Computed values

InGa2AlSe6 (R3, No. 146), ε_biax = +1.6% in the (0001) plane / DFT (PBEsol) / lattice constant a: 6.678 Å / lattice constant c: 17.46 Å / density: 5.577 g/cm³ / mean distance to the nearest neighbour: 2.573 Å / shortest distance from Se to its first shell of neighbours: 2.551 Å / longest distance from Se to its first shell of neighbours: 2.814 Å
LiScNi2O4 (P4/nmm) / PBE+U / lattice constant a: 7.446 Å / lattice constant c: 3.128 Å
HfMn6SiP3 (P-6m2, No. 187) / DFT (PBE) / lattice constant a: 6.857 Å / lattice constant c: 3.348 Å
LaScNb2O8 (I-4) / DFT (PBE) / lattice constant a: 5.236 Å / lattice constant c: 11.15 Å / density: 5.406 g/cm³ / mean distance to the nearest neighbour: 1.954 Å
Ba2MnCoO6 (P4/mmm, No. 123) / DFT (PBE) / lattice constant a: 3.901 Å / lattice constant c: 8.167 Å / density: 6.474 g/cm³ / mean distance to the nearest neighbour: 2.104 Å
Nb2CuAl (Pmmm, No. 47), ε_biax = +1% in the (001) plane / r2SCAN meta-GGA / lattice constant a: 2.859 Å / lattice constant b: 4.058 Å / lattice constant c: 5.488 Å / density: 7.207 g/cm³ / mean distance to the nearest neighbour: 2.727 Å / shortest distance from Al to its first shell of neighbours: 2.744 Å
VZrGe2 (Cmmm), at 5 GPa / r2SCAN meta-GGA / lattice constant a: 3.675 Å / lattice constant b: 4.658 Å / lattice constant c: 7.498 Å / density: 7.438 g/cm³ / mean distance to the nearest neighbour: 2.569 Å / mean distance from the V site to its 4 nearest neighbours: 2.511 Å
ZnPbS2 (P4/nmm, No. 129), under 2 GPa pressure / r2SCAN+rVV10 / lattice constant a: 4.808 Å / lattice constant c: 7.968 Å / density: 6.072 g/cm³ / mean distance to the nearest neighbour: 2.585 Å / mean distance from the Pb site to its 5 nearest neighbours: 2.790 Å